crystal & space group & case & method & result & measured \\
\hline
RbBa2Bi2O7 & I4/mmm & (101) surface & DFT (r2SCAN) & work function φ 3.45 eV & - \\
Y₄MgAg₃ intermetallic & Im3̄m & - & r2SCAN+rVV10 & magnetic moment 0.00 μB/atom & - \\
lithium cyanamide (Li₂CN₂) & I4/mmm & - & HSE06, on the structure from r2SCAN, of the electrons alone, at long wavelengths & refractive index from the HSE06 hybrid functional 1.616; HSE06 birefringence 0.424 & - \\
ZnSnSbP & Cc & - & DFT (r2SCAN) & r2SCAN λep at a hole doping of 0.1 h⁺/atom 0.40; r2SCAN ωln for hole doping of 0.1 per atom 11.8 meV; superconducting critical temperature Tc at a hole doping of 0.1 per atom (anisotropic theory, r2SCAN) 0.5 K; r2SCAN superconducting transition temperature at a doping of 0.1 holes per atom 0.5 K & - \\
thallium terbium selenide TlTbSe₂ & R3̄m & - & r2SCAN+rVV10 & volumetric mass density 7.56 g/cm^3; energy above the lowest-energy combination of other phases -50 meV per atom & TlTbSe2 (monoclinic): density 7.22 g/cm³ (X-ray) \\
Ba₃Sb₂As₂ & Fdd2 & - & r2SCAN+rVV10 & V/N 36.5 Å3/atom & - \\
ordered KGeTa₀.₅Nb₀.₅O₅ & P1̄ & - & DFT (r2SCAN) & magnetic moment 0.00 μB/atom & - \\
yttrium aluminum oxide YAl₃O₆ & C2/m & - & DFT (r2SCAN) & Debye sound velocity 5.56 km s⁻¹; longitudinal sound velocity along the fastest direction 9.48 km s⁻¹; min. single-crystal sound speed (all directions) 3.97 km s⁻¹; polycrystalline acoustic impedance 34.8 MRayl; Cahill minimum thermal conductivity κ_min at 300 K 1.51 W/mK & - \\
ZnTiMoO6 & Pbcn & - & r2SCANh & V/N 10.6 Å3/atom & - \\
SrCu₂Al intermetallic & P6₃/mmc & spin-orbit: if heavy & phonons alone in r2SCAN, at 300 K & phonon-limited electrical resistivity at 300 K (r2SCAN, including any spin-orbit correction) 10.36 μΩ·cm; electron mean free path λ at 300 K (r2SCAN, with any SOC correction) 12.1 nm & - \\
Ca3SbBO3 & P63/mmc & - & DFT (r2SCAN) & compression modulus 67 GPa & - \\
zinc gold indium telluride Zn₂AuInTe₄ & I4̄ & temperature: 600, bands: hse06, carriers: holes, doping: 19 & AMSET without the carriers' screening of phonons (r2SCAN's bands fitted to HSE06's, with spin-orbit coupling) & AMSET thermopower at 600 K for 10¹⁹ cm⁻³ hole doping 348 μV/K; maximum p-type power factor at 600 K from AMSET 17.6 μW/(cm K²); (S²σ)_max for hole doping along the highest-PF axis (AMSET, T = 600 K) 17.9 μW/(cm K²); AMSET p-type PF_best/PF_worst at 600 K and the optimal doping for the best axis 1.0; figure of merit zT at 600 K and optimal hole doping, using an assumed value of κl 0.68 & - \\